{"formula": "monoclinic C17H12N6O3S2", "sg": "C2/c, no. 15", "xc": "r2SCAN+rVV10", "electrons per atom (filled shells, N 2p)": 3.4, "band centre from the valence band top (filled shells, N 2p) [eV]": -3.70, "electrons per atom (filled shells, S 3p)": 3.8, "band centre from the valence band top (filled shells, S 3p) [eV]": -3.23}